| crystal | symmetry | theory | result |
|---|---|---|---|
| orthorhombic I₈Li₅Mn | No. 65 | r²SCAN+U+rVV10 | Mn local moment 4.36 μB |
| monoclinic Ce₂N₆NpU | No. 14 | r2SCAN | Ce local moment 0.78 μB; U local moment 0.13 μB; Np local moment 1.21 μB |
| tetragonal Ga₂HfZr₂ | No. 127 | r2SCAN | Hf local moment 0.26 μB; Zr local moment 0.14 μB |
| monoclinic GeNaS₃V | No. 11 | r²SCAN+rVV10 | V local moment 1.72 μB |
| trigonal Ac₆Ge₂MnS₁₄ | No. 143 | r²SCAN+rVV10 | Mn local moment 4.39 μB |
| tetragonal Co₃FeN₄ | No. 121 | r2SCAN | Fe local moment -0.34 μB |
| YbIr2Si2 | I4/mmm | r2SCAN | Yb local moment 0.26 μB |
| SrCoSi2 | R-3m | r2SCAN | Sr local moment 0.03 μB; Co local moment 0.77 μB |
| Cs2NaVCl6 | Fm-3m | r²SCAN+U+rVV10 | V local moment 1.75 μB |
| U(BH4)4 | Cmcm | r²SCAN+rVV10 | U local moment 1.67 μB |
| hexagonal CoFePt | No. 194 | r2SCAN | Fe local moment 3.10 μB; Co local moment 1.93 μB; Pt local moment 0.38 μB |
| C14H20CuN10O8 | P-1 | r²SCAN+rVV10 | Cu local moment 0.69 μB |
| rhombohedral CoSc₂Zn₃ | No. 166 | r2SCAN | Sc local moment -0.18 μB; Co local moment 1.52 μB |
| monoclinic Ca₂O₆PuSc | No. 14 | r²SCAN+U | Pu local moment 2.75 μB |
| cubic AlSbV₆ | No. 200 | r2SCAN | V local moment 0.21 μB |
| hexagonal K₆P₄V | No. 186 | r²SCAN+rVV10 | V local moment -0.23 μB |